Simulation summary

We ran rev-vdW-DF2 on AlCpI adsorbed on Al/Co-terminated CoAl(110) and found that its internal Al-I bond length of the adsorbate is 2.53 Å.
We ran r2SCAN+rVV10 on an Au_6 cluster adsorbed on the α-cristobalite SiO2(101) surface at a coverage of 4.9 single silanols/nm² (lowest-energy flat-lying configuration) (remark: the flat form isn't level) and found that its min. d(Au–Au), intracluster is 2.59 Å, its minimum distance to surface H atoms is 2.30 Å, its Bader net charge on the supported cluster (positive = electron-deficient) is 0.02 e, its net Hirshfeld spin moment of the cluster is 0.0 Bohr magnetons and its adhesion energy of the cluster to the support, without cluster relaxation energy (positive = attractive) is 1.89 eV.